Simulation summary

Task: estimate the r²SCAN result for a Mn atom occupying a Cu lattice site (Mn(Cu)) in stannite HgCu2GeS4 (sublattice concentration 1/8).
Answer: cell length a 5.586 Å, length of lattice vector c 10.43 Å, doped-site bond distance d_avg, averaged over the 4 nearest neighbours 2.408 Å and atomic volume change ΔΩ/Ω_0 2.245 %

Task: estimate the r²SCAN result for a Ni atom occupying a Pt lattice site (Ni(Pt)) (next to 2 Ga and 10 Pt) in GaPt8 [I4/mmm] (sublattice concentration 1/24).
Answer: cell length a 8.278 Å, length of lattice vector c 3.936 Å, doped-site bond distance d_avg, averaged over the 12 nearest neighbours 2.723 Å and atomic volume change ΔΩ/Ω_0 -0.913 %

Q: What does r²SCAN give for Mg2Sr3 [P4/mmm]?
A: The cell length a is 4.237 Å, the length of lattice vector c is 22.84 Å, the D_calc is 2.522 g/cm^3, the mean nearest-neighbour distance is 3.700 Å and the minimum nearest-neighbour distance is 3.638 Å.

Q: What does r²SCAN give for a Mo atom occupying a W lattice site (Mo(W)) (15-fold site) in FeW3B3 [Cmcm] (sublattice concentration 1/18)?
A: The cell length a is 3.158 Å, the unit cell dimension b is 8.450 Å, the length of lattice vector c is 10.74 Å, the doped-site bond distance d_avg, averaged over the 15 nearest neighbours is 2.607 Å and the atomic volume change ΔΩ/Ω_0 is -0.019 %.

Task: estimate the PBEsol result for a Sn atom occupying a Cu lattice site (Sn(Cu)) in Al2CuO4 [I41/amd] (sublattice concentration 1/4).
Answer: cell length a 5.776 Å, length of lattice vector c 8.159 Å, doped-site bond distance d_avg, averaged over the 4 nearest neighbours 1.970 Å and atomic volume change ΔΩ/Ω_0 3.232 %

Task: estimate the r²SCAN result for a Mn atom occupying a Ni lattice site (Mn(Ni)) in NiTi3Ge2Si2 [Pm] (sublattice concentration 1/4).
Answer: cell length a 4.939 Å, unit cell dimension b 3.670 Å, length of lattice vector c 6.910 Å, doped-site bond distance d_avg, averaged over the 6 nearest neighbours 2.567 Å and atomic volume change ΔΩ/Ω_0 -0.098 %

Task: estimate the r²SCAN result for a Fe atom occupying a Co lattice site (Fe(Co)) (next to 8 Co and 4 Nb) in NiCo5NbTa [P4/mmm] (sublattice concentration 1/20).
Answer: cell length a 3.641 Å, length of lattice vector c 7.182 Å and doped-site bond distance d_avg, averaged over the 12 nearest neighbours 2.584 Å

Q: What does PBEsol give for a (100) film of Y3Sc7 (about 8 Å thick ({110} on the underlying cubic axes))?
A: The cell length a is 4.685 Å, the unit cell dimension b is 6.623 Å, the mean nearest-neighbour distance is 3.212 Å and the vertical height h between the lowest and highest atoms is 6.558 Å.

Task: estimate the HSE06 result for a Fe atom occupying an Al lattice site (Fe(Al)) (site 2 of 2) in ordered In0.75Al0.25As [Cm] (sublattice concentration 1/6).
Answer: cell length a 7.354 Å, unit cell dimension b 4.246 Å, length of lattice vector c 27.79 Å, doped-site bond distance d_avg, averaged over the 4 nearest neighbours 2.521 Å and atomic volume change ΔΩ/Ω_0 -0.020 %

Task: estimate the PBEsol result for Sr substituting for La (site 1 of 2) in CaLa5S8 [I-4] (1 in 10).
Answer: cell length a 8.597 Å, length of lattice vector c 8.619 Å, doped-site bond distance d_avg, averaged over the 8 nearest neighbours 3.017 Å and atomic volume change ΔΩ/Ω_0 0.508 %

Q: What does r²SCAN give for a Na atom occupying a Mg lattice site (Na(Mg)) in MnSc2MgO6 [R-3] (sublattice concentration 1/4)?
A: The cell length a is 5.306 Å, the length of lattice vector c is 13.18 Å, the doped-site bond distance d_avg, averaged over the 6 nearest neighbours is 2.201 Å and the atomic volume change ΔΩ/Ω_0 is 1.746 %.

Task: estimate the r²SCAN result for a Lu atom occupying a Mn lattice site (Lu(Mn)) in L21 GaMnCo2 (sublattice concentration 1/8).
Answer: cell length a 5.730 Å, doped-site bond distance d_avg, averaged over the 8 nearest neighbours 2.575 Å and atomic volume change ΔΩ/Ω_0 2.819 %

Task: estimate the r²SCAN result for Rh5W3 [Amm2].
Answer: cell length a 4.389 Å, unit cell dimension b 5.466 Å and length of lattice vector c 9.568 Å

Q: What does r²SCAN give for a Zr atom occupying a Pt lattice site (Zr(Pt)) in orthorhombic PtSi [Pnma] (doped with 25% zirconium)?
A: The cell length a is 5.701 Å, the unit cell dimension b is 3.646 Å, the length of lattice vector c is 6.247 Å, the doped-site bond distance d_avg, averaged over the 10 nearest neighbours is 2.795 Å and the atomic volume change ΔΩ/Ω_0 is 7.647 %.

Q: What does rVV10 give for InSiTe3 [P-31m]?
A: The cell length a is 7.221 Å and the length of lattice vector c is 7.158 Å.

Q: What does r²SCAN give for Y4TeS4 [P-1]?
A: The cell length a is 3.985 Å, the unit cell dimension b is 7.078 Å, the length of lattice vector c is 8.963 Å, the D_calc is 4.367 g/cm^3, the mean nearest-neighbour distance is 2.734 Å and the average distance from Te to its 6 nearest neighbors is 3.044 Å.

Task: estimate the r²SCAN result for Bi4Ag3PdBa2 [P-4m2].
Answer: cell length a 4.991 Å and length of lattice vector c 11.55 Å

Task: estimate the r²SCAN result for La4SbTe7 [P-4m2].
Answer: cell length a 4.526 Å and length of lattice vector c 18.83 Å

Q: What does r²SCAN give for a Pt atom occupying a Ti lattice site (Pt(Ti)) in L12 Pd3Ti [Pm-3m] (sublattice concentration 1/8)?
A: The cell length a is 3.903 Å, the doped-site bond distance d_avg, averaged over the 12 nearest neighbours is 2.796 Å and the atomic volume change ΔΩ/Ω_0 is 0.364 %.

Q: What does r²SCAN give for ZnRu4Hf5 [P4/mmm]?
A: The cell length a is 3.230 Å, the length of lattice vector c is 16.31 Å, the D_calc is 13.30 g/cm^3, the mean nearest-neighbour distance is 2.799 Å and the minimum nearest-neighbour distance is 2.790 Å.

Task: estimate the PBEsol result for Mo substituting for V in VPd3 [Pm-3m] (11.1% Mo).
Answer: cell length a 3.845 Å, doped-site bond distance d_avg, averaged over the 12 nearest neighbours 2.718 Å and atomic volume change ΔΩ/Ω_0 0.564 %

Task: estimate the r²SCAN result for LaNb2Ni9 [C2/m].
Answer: cell length a 8.358 Å, unit cell dimension b 4.825 Å and length of lattice vector c 8.333 Å

Task: estimate the r²SCAN result for Mn substituting for Fe in KFeSe2 [C2/c] (1 in 8).
Answer: cell length a 7.413 Å, unit cell dimension b 11.70 Å, length of lattice vector c 5.682 Å, doped-site bond distance d_avg, averaged over the 4 nearest neighbours 2.377 Å and atomic volume change ΔΩ/Ω_0 0.711 %

Q: What does r²SCAN give for a Se atom occupying a Te lattice site (Se(Te)) (4-fold site) in TiZrTe3 [P-1] (sublattice concentration 1/18)?
A: The cell length a is 3.951 Å, the unit cell dimension b is 7.165 Å, the length of lattice vector c is 9.899 Å, the doped-site bond distance d_avg, averaged over the 4 nearest neighbours is 2.699 Å and the atomic volume change ΔΩ/Ω_0 is -0.935 %.

Task: estimate the r²SCAN result for an Al atom occupying a Ge lattice site (Al(Ge)) in ZrGeSiN4 [I212121] (sublattice concentration 1/4).
Answer: cell length a 6.080 Å, unit cell dimension b 7.014 Å, length of lattice vector c 7.400 Å, doped-site bond distance d_avg, averaged over the 4 nearest neighbours 1.887 Å and atomic volume change ΔΩ/Ω_0 0.755 %

Task: estimate the rev-vdW-DF2 result for alpha-TiCl3 [R-3].
Answer: cell length a 5.952 Å, length of lattice vector c 17.43 Å, D_calc 2.873 g/cm^3, mean nearest-neighbour distance 2.412 Å and avg. interlayer spacing 5.811 Å
When it is measured, a = 6.12, c = 17.5 Å (α, BiI3 type) and the density is 2.66 g/cm³ (α, 293 K, pycnometry).

Task: estimate the r²SCAN result for InAl2B3N6 [Cm].
Answer: cell length a 12.07 Å, unit cell dimension b 2.792 Å and length of lattice vector c 6.825 Å

Task: estimate the PBEsol result for PbCoGdSi2 [Fmm2].
Answer: cell length a 6.045 Å, unit cell dimension b 6.046 Å, length of lattice vector c 10.07 Å, D_calc 8.657 g/cm^3, mean nearest-neighbour distance 2.461 Å and mean nearest-neighbour distance of Si 2.239 Å

Q: What does r²SCAN give for Al2NiTi [P4/mmm]?
A: The cell length a is 2.843 Å and the length of lattice vector c is 6.845 Å.

Task: estimate the r²SCAN result for a N atom occupying an O lattice site (N(O)) (4-fold site) in LiO2 [P21/c] (sublattice concentration 1/32).
Answer: cell length a 4.638 Å, unit cell dimension b 4.806 Å, length of lattice vector c 6.293 Å, average distance from the impurity site to its closest neighbour 1.202 Å and atomic volume change ΔΩ/Ω_0 3.254 %

Task: estimate the HSE06 result for ordered Mg0.5Cd0.5S [Pmc21].
Answer: cell length a 4.099 Å, unit cell dimension b 7.079 Å and length of lattice vector c 6.629 Å

Q: What does r²SCAN give for Ni2Pt5Co2Fe [P4/mmm]?
A: The cell length a is 2.699 Å and the length of lattice vector c is 18.35 Å.